Calculated properties

crystal; symmetry; case; method; remark; surface energy σ [J/m2]
hexagonal AgPd2Zn6; No. 189; (10-10) facet, 19.2 Å thick film; HISS; doubtful: it includes the strain energy of another functional's geometry; 1.2
monoclinic Pb3SeTe2; No. 15; (010) facet, 20.2 Å thick film; PBEsol; -; 0.4
hexagonal Ga6ScY2; No. 191; (10-10) facet, 6.3 Å thick film; HSE06; doubtful: it includes the strain energy of another functional's geometry; 1.2
tetragonal Cu2MoTi3; No. 123; (110) facet, 6.7 Å thick film; r2SCAN+SOC; -; 2.1
orthorhombic PtTa; No. 51; (110) facet, 8.7 Å thick film; PBEsol; -; 3.0
tetragonal Mg2Sn5; No. 127; (100) facet, 10.4 Å thick film; HSE06; doubtful: it includes the strain energy of another functional's geometry; 0.4
cubic AlIrMgRh; No. 216; (110) facet, 6.4 Å thick film; HSE12s; doubtful: it includes the strain energy of another functional's geometry; 2.2
trigonal Au3CuNi2Sn6; No. 162; (11-20) facet, 10.7 Å thick film; HSE06; doubtful: it includes the strain energy of another functional's geometry; 0.9
monoclinic Cu6PdPt5; No. 10; (001) facet, 6.5 Å thick film; HSE12s; doubtful: it includes the strain energy of another functional's geometry; 1.4
orthorhombic CaNi2P4; No. 70; (010) facet, 6.9 Å thick film; r2SCAN+rVV10; -; 1.3
Ba6Sr8Ca; R-3; (10-11) surface, 8.6 Å film; r2SCAN; -; 0.4
CaHe2ZrF6; Fm-3m; (110) surface, 12.1 Å film; HSE06; -; 0.5
Rb2KAt3; P-3m1; (11-20) surface, 5.2 Å film; PBEsol; -; 0.1
TiNb2As; I-4; (110) surface, 14.4 Å film; optB88-vdW; doubtful: it includes the strain energy of another functional's geometry; 1.7
cubic AlAu2; No. 225; (110) facet, 8.5 Å thick film; EAM (force field); -; 0.6
tetragonal CrV7; No. 139; (100) facet, 10.4 Å thick film; PET-OMat-S (machine-learned potential); -; 2.5
SrCuBiS3; P21/m; (001) surface, 8.4 Å film; PBEsol+D3(BJ); doubtful: it includes the strain energy of another functional's geometry; 0.7
SrCaSb; I4/mmm; (100) surface, 4.8 Å film; r2SCAN; -; 0.6
KBS2; R-3c; (10-11) surface, 10.7 Å film; LDA; doubtful: it includes the strain energy of another functional's geometry; 0.2
hexagonal AsFrZn; No. 187; (11-20) facet, 4.2 Å thick film; r2SCAN; -; 0.3
orthorhombic LiNaTe; No. 62; (010) facet, 4.6 Å thick film; LDA; -; 0.5
hexagonal Cr6Ge6Zr; No. 191; (10-11) facet, 3.8 Å thick film; HSE06; doubtful: it includes the strain energy of another functional's geometry; 1.7
Pd2NiAu3Sn6; C2/m; (110) surface, 8.1 Å film; HSE06; doubtful: it includes the strain energy of another functional's geometry; 0.9
monoclinic Al2Cu4Ni; No. 8; (010) facet, 5.4 Å thick film; PBEsol; -; 1.8
orthorhombic CaLa2Zn; No. 71; (001) facet, 12.3 Å thick film; N12; -; 1.0
orthorhombic HKPd; No. 63; (100) facet, 5.4 Å thick film; HSE06; -; 0.3
BeZn3SeTe3; Cm; (010) surface, 6.2 Å film; HSE06; -; 0.3
Ti2Nb2CN3; P4mm; (110) surface, 8.7 Å film; r2SCAN+rVV10; -; 1.7
tetragonal BaPRu; No. 129; (101) facet, 14.9 Å thick film; MACE-MPA-0 (machine-learned potential); -; 0.7
orthorhombic europium diiodide; No. 61; (001) facet, 8.1 Å thick film; PBEsol; -; 0.3
HT-TiPtGe; Pnma; (001) surface, 11.2 Å film; r2SCAN; -; 2.0
tetragonal Au4Ti; No. 87; (100) facet, 9.7 Å thick film; r2SCAN; -; 1.6